Computed values

LDA on r²SCAN+rVV10 geometries predicts that a wurtzite Al₀.₆₇Sc₀.₃₃N(0001) thin-film capacitor with its top and bottom Mo(110) electrodes shorted together (10 cation planes thick, ordered alloy with zigzag chains of the rarer cation, bcc Mo strained to fit the film, abrupt single-domain model) (remark: the same calculation in HSE06 missed its lab check) has an E_C − E_F at the interface that the polarisation points away from of 0.76 eV, an E_C − E_F at the interface that the polarisation points towards of 1.12 eV, a hole Schottky barrier height with polarization pointing away from the interface of 2.03 eV and a Φ_p (P pointing toward the interface) of 1.68 eV. LDA on r²SCAN+rVV10 geometries predicts that a short-circuited metal-ferroelectric-metal capacitor of P4mm BaTiO₃(001) with MoO₂-terminated SrMoO₃(001) as the metal (17 cation planes thick, ending in BaO, cubic perovskite SrMoO3 strained to fit the film, abrupt single-domain model) (remark: the same calculation in HSE06 missed its lab check; carriers spilled into the film in r2SCAN+rVV10, so barriers and fields reflect a pinned band edge, not the interface) has an E_C − E_F at the interface that the polarisation points away from of 0.14 eV, an E_C − E_F at the interface that the polarisation points towards of -0.33 eV, a hole Schottky barrier height with polarization pointing away from the interface of 1.62 eV and a Φ_p (P pointing toward the interface) of 2.09 eV. spin-polarized r²SCAN+rVV10 on geometries relaxed without spin gives a shorted capacitor of tetragonal (P4mm) PbTiO3 (001) between SrO-ended SrRuO3(001) electrodes (17 cation planes thick, ending in TiO2, cubic perovskite SrRuO3 strained to fit the film, abrupt single-domain model, with Sn in place of all the outermost cations at its top interface, polarized away from the top interface) (remark: the same calculation in HSE06 missed its lab check; sensitive to spin; carriers spilled into the film in r2SCAN+rVV10, so barriers and fields reflect a pinned band edge, not the interface) an E_C − E_F at the interface that the polarisation points away from of 1.08 eV, an E_C − E_F at the interface that the polarisation points towards of -0.22 eV, a hole Schottky barrier height with polarization pointing away from the interface of 0.87 eV and a Φ_p (P pointing toward the interface) of 2.17 eV. TASK on r²SCAN+rVV10 geometries predicts that a shorted capacitor of tetragonal (P4mm) PbTiO3 (001) between Pt(001) electrodes (17 cation planes thick, ending in PbO, at -3% biaxial strain, fcc Pt strained to fit the film, abrupt single-domain model) (remark: the same calculation in HSE06 missed its lab check) has an E_C − E_F at the interface that the polarisation points away from of 2.05 eV, an E_C − E_F at the interface that the polarisation points towards of 1.05 eV, a hole Schottky barrier height with polarization pointing away from the interface of 0.55 eV and a Φ_p (P pointing toward the interface) of 1.55 eV. PBEsol on r²SCAN+rVV10 geometries gives a ferroelectric o-phase (Pca21) Hf₀.₅Zr₀.₅O₂ (001) layer between two grounded W (110) contacts (8 cation planes thick, ordered alloy, bcc W strained to fit the film, abrupt single-domain model, polarization counted from cubic fluorite, with 1 O added for each outermost cation at its top interface, polarized away from the top interface) (remark: the same calculation in HSE06 missed its lab check) an E_C − E_F at the interface that the polarisation points away from of 1.81 eV, an E_C − E_F at the interface that the polarisation points towards of 1.63 eV, a hole Schottky barrier height with polarization pointing away from the interface of 2.24 eV and a Φ_p (P pointing toward the interface) of 2.42 eV. RPBE on r²SCAN+rVV10 geometries gives a shorted capacitor of tetragonal (P4mm) BaTiO3 (001) between Rh-ended RhAl(001) electrodes (17 cation planes thick, ending in BaO, CsCl-type RhAl strained to fit the film, abrupt single-domain model) (remark: the same calculation in HSE06 missed its lab check; the electrode is strained by up to 5.7%) an E_C − E_F at the interface that the polarisation points away from of 0.37 eV, an E_C − E_F at the interface that the polarisation points towards of 0.43 eV, a hole Schottky barrier height with polarization pointing away from the interface of 1.54 eV and a Φ_p (P pointing toward the interface) of 1.48 eV. RPBE on r²SCAN+rVV10 geometries predicts that a wurtzite AlN(0001) thin-film capacitor with its top and bottom Ni(111) electrodes shorted together (8 cation planes thick, fcc Ni strained to fit the film, abrupt single-domain model) (remark: the same calculation in HSE06 missed its lab check) has an E_C − E_F at the interface that the polarisation points away from of 2.50 eV, an E_C − E_F at the interface that the polarisation points towards of 2.75 eV, a hole Schottky barrier height with polarization pointing away from the interface of 1.84 eV and a Φ_p (P pointing toward the interface) of 1.60 eV. PBEsol with a finer k-mesh on r²SCAN+rVV10 geometries gives a ferroelectric Pca2_1 Hf₀.₅Zr₀.₅O₂(001) film sandwiched between Ti-terminated TiN(111) electrodes under short-circuit conditions (8 cation planes thick, ordered alloy, rock-salt TiN strained to fit the film, abrupt single-domain model, polarization counted from cubic fluorite, with 1 O removed for each outermost cation at its top interface, polarized away from the top interface) (remark: the same calculation in HSE06 missed its lab check; the film became distorted at an interface) an E_C − E_F at the interface that the polarisation points away from of 0.90 eV, an E_C − E_F at the interface that the polarisation points towards of 0.44 eV, a hole Schottky barrier height with polarization pointing away from the interface of 3.11 eV and a Φ_p (P pointing toward the interface) of 3.57 eV. TASK on r²SCAN+rVV10 geometries gives wurtzite AlN(0001) sandwiched between short-circuited W-terminated WN(0001) electrodes (8 cation planes thick, NiAs-type WN strained to fit the film, abrupt single-domain model) (remark: the same calculation in HSE06 missed its lab check) an E_C − E_F at the interface that the polarisation points away from of 3.11 eV, an E_C − E_F at the interface that the polarisation points towards of 3.88 eV, a hole Schottky barrier height with polarization pointing away from the interface of 2.92 eV and a Φ_p (P pointing toward the interface) of 2.15 eV. TASK on r²SCAN+rVV10 geometries gives a ferroelectric o-phase (Pca21) Hf₀.₅Zr₀.₅O₂ (111) layer between two grounded Ru (0001) contacts (6 cation planes thick, ordered alloy, at +2% biaxial strain, hcp Ru strained to fit the film, abrupt single-domain model, polarization counted from cubic fluorite) (remark: the same calculation in HSE06 missed its lab check) an E_C − E_F at the interface that the polarisation points away from of 2.23 eV, an E_C − E_F at the interface that the polarisation points towards of 2.42 eV, a hole Schottky barrier height with polarization pointing away from the interface of 3.03 eV and a Φ_p (P pointing toward the interface) of 2.84 eV. HSE06 band edges on the r²SCAN+rVV10 line-up gives the short-circuited Pt/BaTiO₃/Pt heterostructure (tetragonal P4mm film, all layers (001)-oriented) (25 cation planes thick, ending in TiO2, fcc Pt strained to fit the film, abrupt single-domain model) (remark: this method missed its lab check; carriers spilled into the film in r2SCAN+rVV10, so barriers and fields reflect a pinned band edge, not the interface) an E_C − E_F at the interface that the polarisation points away from of 0.75 eV, an E_C − E_F at the interface that the polarisation points towards of 0.15 eV, a hole Schottky barrier height with polarization pointing away from the interface of 2.57 eV and a Φ_p (P pointing toward the interface) of 3.17 eV. r²SCAN+rVV10 gives a shorted capacitor of polar (Pca21) Hf0.5Zr0.5O2 (001) between W-ended WN(0001) electrodes (8 cation planes thick, ordered alloy, NiAs-type WN strained to fit the film, abrupt single-domain model, polarization counted from cubic fluorite) (remark: the same calculation in HSE06 missed its lab check; the electrode is strained by up to 7.2%) an E_C − E_F at the interface that the polarisation points away from of 2.14 eV, an E_C − E_F at the interface that the polarisation points towards of 2.09 eV, a hole Schottky barrier height with polarization pointing away from the interface of 2.48 eV and a Φ_p (P pointing toward the interface) of 2.53 eV. PBEsol with a finer k-mesh on r²SCAN+rVV10 geometries gives a wurtzite AlN(0001) thin-film capacitor with its top and bottom Ta(110) electrodes shorted together (8 cation planes thick, bcc Ta strained to fit the film, abrupt single-domain model) (remark: the same calculation in HSE06 missed its lab check) an E_C − E_F at the interface that the polarisation points away from of 1.69 eV, an E_C − E_F at the interface that the polarisation points towards of 2.26 eV, a hole Schottky barrier height with polarization pointing away from the interface of 2.55 eV and a Φ_p (P pointing toward the interface) of 1.98 eV. LDA on r²SCAN+rVV10 geometries gives a shorted capacitor of polar (Pca21) ZrO2 (001) between N-ended WN(0001) electrodes (8 cation planes thick, NiAs-type WN strained to fit the film, abrupt single-domain model, polarization counted from cubic fluorite) (remark: the same calculation in HSE06 missed its lab check; the electrode is strained by up to 6.8%; an electrode reconstructed) an E_C − E_F at the interface that the polarisation points away from of 1.06 eV, an E_C − E_F at the interface that the polarisation points towards of 2.58 eV, a hole Schottky barrier height with polarization pointing away from the interface of 2.77 eV and a Φ_p (P pointing toward the interface) of 1.26 eV. PBEsol on r²SCAN+rVV10 geometries gives a shorted capacitor of tetragonal (P4mm) BaTiO3 (001) between VN(001) electrodes (17 cation planes thick, ending in BaO, rock-salt VN strained to fit the film, abrupt single-domain model) (remark: the same calculation in HSE06 missed its lab check; carriers spilled into the film in r2SCAN+rVV10, so barriers and fields reflect a pinned band edge, not the interface) an E_C − E_F at the interface that the polarisation points away from of -0.45 eV, an E_C − E_F at the interface that the polarisation points towards of 0.04 eV, a hole Schottky barrier height with polarization pointing away from the interface of 2.28 eV and a Φ_p (P pointing toward the interface) of 1.80 eV. LDA on r²SCAN+rVV10 geometries gives a short-circuited metal-ferroelectric-metal capacitor of P4mm BaTiO₃(001) with SrO-terminated SrRuO₃(001) as the metal (17 cation planes thick, ending in TiO2, cubic perovskite SrRuO3 strained to fit the film, abrupt single-domain model, with Hf in place of all the outermost cations at its top interface, polarized toward the top interface) (remark: the same calculation in HSE06 missed its lab check; a band edge may be pinned at the Fermi level) an E_C − E_F at the interface that the polarisation points away from of 0.80 eV, an E_C − E_F at the interface that the polarisation points towards of 0.10 eV, a hole Schottky barrier height with polarization pointing away from the interface of 0.96 eV and a Φ_p (P pointing toward the interface) of 1.66 eV. r²SCAN+rVV10 predicts that a ferroelectric o-phase (Pca21) Hf₀.₅Zr₀.₅O₂ (001) layer between two grounded Hf (0001) contacts (8 cation planes thick, ordered alloy, hcp Hf strained to fit the film, abrupt single-domain model, polarization counted from cubic fluorite) (remark: the same calculation in HSE06 missed its lab check; the electrode is strained by up to 5.1%) has an E_C − E_F at the interface that the polarisation points away from of 0.98 eV, an E_C − E_F at the interface that the polarisation points towards of 1.36 eV, a hole Schottky barrier height with polarization pointing away from the interface of 3.64 eV and a Φ_p (P pointing toward the interface) of 3.26 eV. TASK on r²SCAN+rVV10 geometries predicts that a wurtzite Al₀.₆₇Sc₀.₃₃N(0001) thin-film capacitor with its top and bottom Al(111) electrodes shorted together (8 cation planes thick, ordered alloy with zigzag chains of the rarer cation, fcc Al strained to fit the film, abrupt single-domain model, with 1/3 O added for each outermost cation at its top interface, polarized away from the top interface) (remark: the same calculation in HSE06 missed its lab check; an electrode reconstructed) has an E_C − E_F at the interface that the polarisation points away from of 2.43 eV, an E_C − E_F at the interface that the polarisation points towards of 1.43 eV, a hole Schottky barrier height with polarization pointing away from the interface of 1.27 eV and a Φ_p (P pointing toward the interface) of 2.27 eV. PBEsol on r²SCAN+rVV10 geometries gives a shorted capacitor of wurtzite AlN (0001) between Ru(0001) electrodes (12 cation planes thick, hcp Ru strained to fit the film, abrupt single-domain model) (remark: the same calculation in HSE06 missed its lab check; sensitive to the k-mesh) an E_C − E_F at the interface that the polarisation points away from of 2.53 eV, an E_C − E_F at the interface that the polarisation points towards of 2.72 eV, a hole Schottky barrier height with polarization pointing away from the interface of 1.70 eV and a Φ_p (P pointing toward the interface) of 1.51 eV. LDA on r²SCAN+rVV10 geometries predicts that a shorted capacitor of tetragonal (P4mm) BaTiO3 (001) between VO2-ended SrVO3(001) electrodes (17 cation planes thick, ending in BaO, cubic perovskite SrVO3 strained to fit the film, abrupt single-domain model) (remark: the same calculation in HSE06 missed its lab check; carriers spilled into the film in r2SCAN+rVV10, so barriers and fields reflect a pinned band edge, not the interface) has an E_C − E_F at the interface that the polarisation points away from of 0.36 eV, an E_C − E_F at the interface that the polarisation points towards of -0.18 eV, a hole Schottky barrier height with polarization pointing away from the interface of 1.41 eV and a Φ_p (P pointing toward the interface) of 1.94 eV. LDA on r²SCAN+rVV10 geometries predicts that the short-circuited Rh/BaTiO₃/Rh heterostructure (tetragonal P4mm film, all layers (001)-oriented) (17 cation planes thick, ending in BaO, fcc Rh strained to fit the film, abrupt single-domain model) (remark: the same calculation in HSE06 missed its lab check; a band edge may be pinned at the Fermi level) has an E_C − E_F at the interface that the polarisation points away from of 0.19 eV, an E_C − E_F at the interface that the polarisation points towards of 0.50 eV, a hole Schottky barrier height with polarization pointing away from the interface of 1.60 eV and a Φ_p (P pointing toward the interface) of 1.28 eV. LDA on r²SCAN+rVV10 geometries predicts that a shorted capacitor of wurtzite GaN (0001) between N-ended MoN(0001) electrodes (8 cation planes thick, NiAs-type MoN strained to fit the film, abrupt single-domain model) (remark: the same calculation in HSE06 missed its lab check; an electrode reconstructed; carriers spilled into the film in r2SCAN+rVV10, so barriers and fields reflect a pinned band edge, not the interface; in GaN, electron barriers came out too high and hole barriers too low) has an E_C − E_F at the interface that the polarisation points away from of -0.79 eV, an E_C − E_F at the interface that the polarisation points towards of 1.38 eV, a hole Schottky barrier height with polarization pointing away from the interface of 2.70 eV and a Φ_p (P pointing toward the interface) of 0.53 eV. RPBE on r²SCAN+rVV10 geometries gives a capacitor at V = 0 (film: wurtzite AlN (0001), both electrodes: TiC (111) with Ti termination) (8 cation planes thick, rock-salt TiC strained to fit the film, abrupt single-domain model) (remark: the same calculation in HSE06 missed its lab check) an E_C − E_F at the interface that the polarisation points away from of 1.77 eV, an E_C − E_F at the interface that the polarisation points towards of 2.53 eV, a hole Schottky barrier height with polarization pointing away from the interface of 2.60 eV and a Φ_p (P pointing toward the interface) of 1.83 eV. PBEsol on r²SCAN+rVV10 geometries predicts that a ferroelectric o-phase (Pca21) Hf₀.₅Zr₀.₅O₂ (001) layer between two grounded Mo (110) contacts (8 cation planes thick, ordered alloy, at +1% biaxial strain, bcc Mo strained to fit the film, abrupt single-domain model, polarization counted from cubic fluorite) (remark: the same calculation in HSE06 missed its lab check) has an E_C − E_F at the interface that the polarisation points away from of 1.34 eV, an E_C − E_F at the interface that the polarisation points towards of 0.99 eV, a hole Schottky barrier height with polarization pointing away from the interface of 2.70 eV and a Φ_p (P pointing toward the interface) of 3.05 eV.